- LiGaO2(100) covered by Ag(111): r2SCAN+rVV10 interfacial spacing d 2.23 Å
- crystalline Hf3Re on amorphous HfO2 with 2 O/nm² between them: r²SCAN (remark: a learned potential made the glass) vacuum work function of the separated metal slab 4.033 eV, unrelaxed work of separation 3.906 J/m²
- tetragonal AgInS2(110) deposited on cubic CuBr(110): r2SCAN+rVV10 with dielectric-dependent hybrid r2SCAN band edges (remark: not checked against measurements) band offset VBM(film) − VBM(substrate) -0.40 eV, band offset CBM(film) − CBM(substrate) -1.32 eV
- film of tetragonal CoPt(100) on SiC(110) (F-43m): r2SCAN+rVV10 with HSE06 band edges (remark: this method failed a lab check: a barrier's change between two metals on one substrate) n-SBH 0.82 eV, p-SBH 1.40 eV